{"formula": "elementary step Mo(cyclo[CCHCHCHCH])(CH₂CHCH₂)(CO)₂(ads) → Mo(CH₂CHCH₂)(CO)₂(ads) + cyclo[CCHCHCHCH](ads) on the Mo(321) surface", "xc": "harmonic transition-state theory on r²SCAN+rVV10//rev-vdW-DF2", "remark": "the same calculation in rev-vdW-DF2 missed its lab check on barriers; an adsorbate's ring lies on the surface, and has nearly left its metal; the saddle has no imaginary mode on a rigid slab", "lg(k_fwd/s⁻¹) at 200 °C": 3.2, "lg(k_fwd/s⁻¹) at 300 °C": 4.9, "lg(k_fwd/s⁻¹) at 400 °C": 6.1}
{"formula": "A-type La₂O₃", "case": "Si_La-Ge_La associate, charge +1, spin 1/2, about C1 symmetry, nucleus: Si with 4 O at 1.64 to 1.67 Å and 2 La at 3.24 to 3.25 Å, part of the defect, 3.73 Å from the atom with the most spin", "xc": "DFT-HSE06", "remark": "this charge is never the stable one; the isotropic part lacks core polarization", "²⁹Si A-tensor principal component of least magnitude [MHz]": -0.15, "middle principal silicon-29 HFC value by magnitude [MHz]": 0.26, "largest-magnitude principal component of A(²⁹Si) [MHz]": -1.00}